When Ag3Br2Cl2 (space group P-1) is calculated with r2SCAN meta-GGA, the volume per atom is 24.6 Å^3/atom.
We ran DFT-LDA on α-manganese sulfate and found that its total magnetic moment per atom is 0.83 μB per atom.
We ran PBEsol+D3(BJ) on Cd₂HgO₃ (space group #166) and found that its calculated energy gap between occupied and unoccupied states is 0.000 eV.
When a sheet of MoVSeTe3 (space group C2/m) (2 layers) is calculated with rVV10, the energy of cleavage is 0.49 J/m^2.
When a neutral Rh vacancy in YRhPtSi2 (space group I-4m2) (25-atom cell, from the pure elements) is calculated with PET-MAD-S 1.6 (machine-learned potential), the E_f is 1.97 eV.
We ran HSE06 hybrid DFT on the (001) surface of NbMo2 (space group I4/mmm) (14.3 Å film) and found that its WF is 3.78 eV.
When In substituting for Ag in Ag (space group Fm-3m) (1 in 27) is calculated with SOGGA (remark: doubtful), the average DOS within approximately ±0.4 eV of the Fermi level is 0.307 states/eV per atom.
We ran r2SCAN meta-GGA on the (100) surface of Ca2Ni2GaC (space group Immm) (6.0 Å film) (remark: doubtful) and found that its average DOS within approximately ±0.2 eV of the Fermi level is 0.483 states/eV per atom.
When Au₂CuSn (space group #160) is calculated with HISS, the average DOS within approximately ±0.4 eV of the Fermi level is 0.254 states/eV per atom, the polycrystalline shear modulus in the Voigt-Reuss-Hill approximation is 8.82 GPa, the Hill Young's modulus EH is 25.65 GPa, the second-order elastic constant C11 is 126.0 GPa, the second-order elastic constant C12 is 87.39 GPa and the second-order elastic constant C13 is 65.74 GPa.
We ran PBE0 on AsBiIn₂ (space group #122) (remark: doubtful) and found that its calculated largest spacing between adjacent energy levels near the Fermi level is 1.014 eV and its calculated energy gap between occupied and unoccupied states is 1.014 eV.
We ran DFT-LDA on a slab model of the (001) surface of NiPd₄ (around 9 Å thick, {100} surface in the parent cubic setting, substitutional Au on the outermost Pd sites) and found that its average DOS within approximately ±0.2 eV of the Fermi level is 1.057 states/eV per atom, its spin polarization around the Fermi energy is -58.54 % and its largest local magnetic moment (spin contribution) is 0.758 μ_B.
We ran MACE-MPA-0 (machine-learned potential) on Ge substituting for Sb (9-fold site) in Pd2Sb (space group Cc) (1 in 12) and found that its energy of substitution is -0.11 eV.